Computed values

At the HSE level, a substitutional Te dopant next to a monovacancy in Si-I (charge -1, spin 1/2, about Cs symmetry, nucleus: Te with 3 Si at 2.62 to 2.64 Å, part of the defect, 3.32 Å from the atom with the most spin) shows a spin density integrated over the atom's Voronoi cell of 0.017 electrons, a PAW-sphere s spin population of the atom of -0.001 electrons, a PAW-sphere p spin population of the atom of -0.012 electrons and a d-projected spin magnetization within the atom's PAW sphere of 0.012 electrons.
According to HSE, O on C's site next to a vacancy of C in 4H-SiC [P63mc] (4H polytype, charge +1, spin 1/2, on the hexagonal site of C and the quasi-cubic site of C, about Cs symmetry, nucleus: Si with 4 C at 1.88 to 1.90 Å, 3.06 Å from the atom with the most spin, mean of 2 alike) has a spin density integrated over the atom's Voronoi cell of 0.015 electrons, a PAW-sphere s spin population of the atom of 0.003 electrons, a PAW-sphere p spin population of the atom of 0.006 electrons and a d-projected spin magnetization within the atom's PAW sphere of 0.003 electrons.
According to DD-PBE0 on HSE06 geometries, a C atom occupying a Si lattice site in alpha-quartz SiO2 (charge -1, spin 1/2, about C1 symmetry, nucleus: Si with 4 O at 1.60 to 1.63 Å, 2.9 Å from the atom with the most spin) (remark: this charge is never the stable one) has a spin density integrated over the atom's Voronoi cell of 0.019 electrons.
At the HSE level, an O vacancy defect in HfZrO4 [Pc] (polar orthorhombic phase, Hf and Zr in alternate (001) planes, charge +1, spin 1/2, on the O site with 1 Hf and 2 Zr at a mean 2.11 Å, about C1 symmetry, nucleus: Hf with 6 O at 2.03 to 2.18 Å, 3.92 Å from the atom with the most spin) shows a spin density integrated over the atom's Voronoi cell of 0.174 electrons, a PAW-sphere s spin population of the atom of 0.003 electrons, a PAW-sphere p spin population of the atom of 0.005 electrons and a d-projected spin magnetization within the atom's PAW sphere of 0.066 electrons.
According to r²SCAN on HSE06 geometries, Mo on Hf's site in monoclinic HfO2 [P21/c] (charge +1, spin 1/2, about C1 symmetry, nucleus: Hf with 7 O at 2.04 to 2.23 Å, 3.41 Å from the atom with the most spin) has a spin density integrated over the atom's Voronoi cell of 0.006 electrons.
At the r²SCAN on HSE06 geometries level, an Al atom occupying a Si lattice site in β-Si3N4 (charge 0, spin 1/2, about Cs symmetry, nucleus: Si with 4 N at 1.73 to 1.74 Å, 3.36 Å from the atom with the most spin, mean of 4 alike) shows a spin density integrated over the atom's Voronoi cell of 0.000 electrons.